[r2SCAN+rVV10] α-cristobalite SiO2(101) surface with 4.9 single silanol groups per nm², band of the symmetric N-C stretch of CH3 bonded to N (2 modes per cell) at the reacting site after the step O-H* + Mo(NMe2)4 → O-Mo(NMe2)3* + HNMe2, 1.6 nm² surface cell (remark: such values missed their lab check in r2SCAN+rVV10; the product may have lower forms): mean harmonic wavenumber weighted by IR intensity = 927 cm-1, ω_harm (D in place of H) = 811 cm-1